{"compound": "Hf1 Si2 Ta2 Zr1", "system": "slab model of the (100) surface, ≈8 Å thick, Ta → Mo substitution at the outermost Ta sites", "method": "HISS", "net magnetic moment [μB per atom]": 0.18}
{"compound": "Co1 Ni1 Ru1(100) slab", "space_group": "C2/m, monoclinic", "system": "10.5-Å-thick slab", "method": "HISS", "net magnetic moment [μB per atom]": 1.58}
{"compound": "Cr1 F6 Mg1 Rb1", "space_group": "P312, trigonal", "method": "DFT-PBEsol", "net magnetic moment [μB per atom]": 0.33}
{"compound": "Ni6 Rh1 W1", "space_group": "I4/mmm, tetragonal", "method": "DFT-r2SCAN", "net magnetic moment [μB per atom]": 0.25}
{"compound": "As2 F12 Mn1", "space_group": "P-1, triclinic", "method": "LDA+U", "net magnetic moment [μB per atom]": 0.33}
{"compound": "Ni1 Pt3(110) slab", "space_group": "Pmmm, orthorhombic", "system": "8.8-Å-thick slab", "method": "DFT-HSE06", "net magnetic moment [μB per atom]": 0.62}
{"compound": "Ba2 Cu1 O8 P2", "system": "slab model of the (001) surface, ≈13 Å thick, O → Se substitution at the outermost O sites", "method": "HISS", "net magnetic moment [μB per atom]": 0.08}
{"compound": "Ag2CrGaF8", "space_group": "Cmmm", "system": "(010) surface, 7.6 Å film", "method": "DFT (LDA)", "net magnetic moment [μB per atom]": 0.25}